| Formula | Symmetry | System | Method | Remark | Result |
|---|---|---|---|---|---|
| gaseous Si(CH2SiMe3)F3 | - | name: trifluoro(trimethylsilylmethyl)silane | ωB97X-D3(BJ) | - | vibrational zero-point energy 4.057 eV |
| PtAl₂ (platinum dialuminide) | Fm3̄m | cubic fluorite phase, [111] tensile loading, zero lateral and shear stresses | PBEsol | - | true stress at 15% tensile strain 12.9 GPa |
| Na + Zr system (two neutral atoms in free space) | - | lowest-energy state found, with respect to the isolated atoms | scalar-relativistic r2SCAN | not checked against measurements; r2SCAN's free Zr atom has a configuration that isn't the lowest in CCSD(T) | interaction potential at an internuclear distance of 0.8 Å 184.5 eV; interaction potential at an internuclear distance of 0.9 Å 121.1 eV; interaction potential at an internuclear distance of 1 Å 82.78 eV; interaction potential at an internuclear distance of 1.1 Å 57.55 eV; interaction potential at an internuclear distance of 1.2 Å 39.67 eV; interaction potential at an internuclear distance of 1.3 Å 27.19 eV |
| C54 TiSi2(001) / one sheet of h-BN / C54 TiSi2(001) junction | - | listed from the bottom up, matched at 1:4:1 surface cells, strained by up to 2.8%, each crystal's close-packed rows turned from the last one's by 29° then 29°, with a the shortest axis and c the longest, taking the sheet's zigzag rows | r2SCAN+rVV10 | an idealized interface | net areal charge density σ_Bader of the lower TiSi₂ 0.6 e/nm²; net Bader charge per area of the h-BN -1.2 e/nm²; net Bader charge per unit area of the upper TiSi₂ 0.6 e/nm² |
| amorphous mixed oxide of indium, gallium and zinc in the atomic proportions 1:1:4 | - | O atom (bonded to 1 In, 1 Ga and 2 Zn; 2.89 Å from the defect) at an O vacancy (charge +2; the missing O was bonded to 1 In, 1 Ga and 1 Zn; nearest metals In at 2.3 Å, Zn at 2.5 Å, Ga at 2.7 Å, In at 3.4 Å and In at 3.5 Å) | HSE06 on r2SCAN geometries | such values missed their lab check; a learned potential made the glass; the sign means little, as η is near 1 | nuclear quadrupole coupling constant C_Q of ¹⁷O 2.98 MHz |
| tetragonal (P42/nmc) ZrO2 with Si on 6.25% of the cation sites and uncompensated vacancies on 1.56% of the O sites | - | stress-free, one quasi-random Zr30Si2O63 cell | r2SCAN+rVV10 | - | CN_eff(Si) 4.0; mean Si bond length 1.675 Å; CN_eff(Zr) 6.4; mean Zr bond length 2.144 Å; CN_eff(O) 3.0; mean O bond length 2.081 Å |
| amorphous mixed oxide of indium, gallium and zinc in the atomic proportions 4:2:3 | - | O atom (bonded to 3 In and 1 Zn; 1.89 Å from the defect) at interstitial H (charge +1; as a hydroxyl; nearest metals Zn at 2.4 Å, In at 2.4 Å, In at 2.7 Å, In at 2.8 Å and In at 3.0 Å) | LAK on r2SCAN geometries | such values missed their lab check; a learned potential made the glass | nuclear quadrupole coupling constant C_Q of ¹⁷O -2.17 MHz |
| HI adsorbed on Ni(111) | - | - | detailed balance with unit sticking on rev-vdW-DF2 | this method missed its lab check on binding energies; some starts fell apart, so it may be short-lived | log10(k_des/s⁻¹) at 200 °C 8.7; log10(k_des/s⁻¹) at 300 °C 9.7; log10(k_des/s⁻¹) at 400 °C 10.3 |
| SiH3(NMe2) adsorbed on amorphous SiO2 with 4.1 OH per nm² | - | intact molecule, surface coverage 0.69 nm^-2 | r2SCAN+rVV10 | one small patch, and a learned potential made the glass; the surface is metastable, as it has a lower form | shortest O-H···N hydrogen bond length, from surface H to acceptor N 1.63 Å; largest change in Si–N bond distance upon adsorption 0.035 Å; largest change in C–N bond distance upon adsorption 0.025 Å; largest change in Si–H bond distance upon adsorption -0.012 Å |
| aqueous conversion of [Ba(C3H2O4)(H2O)6] (distorted dodecahedral, singlet, ligand bound by 2 carboxyl O) to [Ba(C3H2O4)(H2O)7] (square antiprismatic, singlet, ligand bound by 1 carboxyl O) | - | balanced by liquid water; ligand, in any protonation state: malonate | r2SCAN-D4/SMD//B3LYP-D4 with no outer waters | not checked against measurements | ΔG°(25 °C) 4.2 kJ/mol |
| 4H-SiC(0001̄) with single-bilayer steps and hydrogen passivation everywhere but the reaction site | - | reaction SiH2(g) → SiH2* (addition to dangling bonds; the Si atom bridges the two sites) at two neighbouring atoms of a step's edge (bare Si and bare Si), cell cross-section 2.62 nm² parallel to the surface | RPBE//r2SCAN+rVV10 | r2SCAN+rVV10 missed its lab check on barriers; a spin crossing wasn't calculated; a structure isn't fully relaxed; its electronic state is in doubt; the saddle may be that of another motion | ETS − E(separated reactants) -2.06 eV |
| antiparallel ZrSe₂ homobilayer with the stacking sequence AbC AcB | - | compressive normal stress of 1 GPa across the layers, letters run bottom to top, capital letters denote anions | optB86b-vdW | not checked against measurements | out-of-plane potential difference (top minus bottom, in vacuum) 98.5 mV; ω_shear (rigid layers) 16.2 cm⁻¹; layer-breathing mode (LBM) frequency for rigid layers 38.9 cm⁻¹; ⟨φ⟩_top − ⟨φ⟩_bottom (layer averages of the electrostatic potential at the atoms) 82.7 mV |